DFT results

a-GaZnO (Ga:Zn = 1:2), O atom (bonded to 1 Ga and 3 Zn; 3.55 Å from the defect) at interstitial H (charge -1; as a hydroxyl; nearest metals Zn at 2.5 Å, Ga at 2.5 Å, Zn at 2.6 Å, Ga at 2.7 Å and Zn at 2.8 Å); HSE06 on r²SCAN geometries (remark: such values missed their lab check; a learned potential made the glass; it may ionize in a larger cell; metals trap two of the electrons, and in HSE06 such forms are almost never as stable as charge +1); ¹⁷O quadrupole coupling C_Q (eQV_zz/h): -1.85 MHz
non-crystalline In–Ga–Zn oxide with [In]:[Ga]:[Zn] = 2:1:1, O atom (bonded to 2 In and 1 Ga; 3.34 Å from the defect) at an O vacancy (charge +2; the missing O was bonded to 1 In and 2 Ga; nearest metals Ga at 1.7 Å, Ga at 2.2 Å, In at 2.3 Å, Zn at 3.1 Å and In at 3.3 Å); LAK on r²SCAN geometries (remark: such values missed their lab check; a learned potential made the glass; includes a lasting rearrangement of the glass); ¹⁷O quadrupole coupling C_Q (eQV_zz/h): 4.91 MHz
a-GaZnO (Ga:Zn = 1:1), O atom (bonded to 2 Ga and 1 Zn; 2.11 Å from the defect) at an O vacancy (charge +2; the missing O was bonded to 1 Ga and 3 Zn; nearest metals Ga at 2.1 Å, Zn at 2.7 Å, Zn at 2.8 Å, Zn at 2.9 Å and Ga at 3.2 Å); HSE06 on r²SCAN geometries (remark: such values missed their lab check; a learned potential made the glass; includes a lasting rearrangement of the glass); ¹⁷O quadrupole coupling C_Q (eQV_zz/h): 4.72 MHz
non-crystalline In–Ga–Zn oxide with [In]:[Ga]:[Zn] = 1:4:1, O atom (bonded to 1 In and 2 Ga; 3.61 Å from the defect) at an O vacancy holding one H (charge +1; as H on metal; the missing O was bonded to 1 In and 2 Ga; nearest metals Ga at 2.0 Å, In at 2.1 Å, Ga at 2.2 Å, Ga at 3.1 Å and In at 3.6 Å); LAK on r²SCAN geometries (remark: such values missed their lab check; a learned potential made the glass); ¹⁷O quadrupole coupling C_Q (eQV_zz/h): 4.25 MHz
a-InGaO (In:Ga = 2:1), O atom (bonded to 2 In and 1 Ga; 3.77 Å from the defect) at interstitial H (charge -1; as a hydroxyl; nearest metals Ga at 2.5 Å, In at 2.5 Å, In at 2.9 Å, In at 2.9 Å and Ga at 2.9 Å); HSE06 on r²SCAN geometries (remark: such values missed their lab check; a learned potential made the glass; metals trap two of the electrons, and in HSE06 such forms are almost never as stable as charge +1; includes a lasting rearrangement of the glass); ¹⁷O quadrupole coupling C_Q (eQV_zz/h): 5.22 MHz
non-crystalline In–Ga–Zn oxide with [In]:[Ga]:[Zn] = 2:1:2, O atom (bonded to 3 In; 1.49 Å from the defect) at interstitial H (charge -1; as a hydroxyl; nearest metals In at 2.6 Å, In at 2.7 Å, Ga at 2.7 Å, In at 2.8 Å and In at 3.0 Å); HSE06 on r²SCAN geometries (remark: such values missed their lab check; a learned potential made the glass; it may ionize in a larger cell; metals trap two of the electrons, and in HSE06 such forms are almost never as stable as charge +1; includes a lasting rearrangement of the glass; the sign means little, as η is near 1); ¹⁷O quadrupole coupling C_Q (eQV_zz/h): -3.15 MHz
a-GaZnO (Ga:Zn = 5:1), O atom (bonded to 3 Ga at 1.85 to 1.95 Å), quenched structure 3, no defects; HSE06 on r²SCAN geometries (remark: such values missed their lab check; a learned potential made the glass); ¹⁷O quadrupole coupling C_Q (eQV_zz/h): 5.17 MHz
amorphous In-Ga-Zn oxide (In:Ga:Zn = 5:1:3), O atom (bonded to 3 In and 1 Ga; 3.17 Å from the defect) at an O vacancy holding two H (charge +2; as one H on metal and a hydroxyl; the missing O was bonded to 2 In and 2 Zn; nearest metals In at 1.9 Å, Zn at 2.1 Å, Zn at 2.2 Å, In at 2.6 Å and Zn at 3.7 Å); LAK on r²SCAN geometries (remark: such values missed their lab check; a learned potential made the glass); ¹⁷O quadrupole coupling C_Q (eQV_zz/h): -1.29 MHz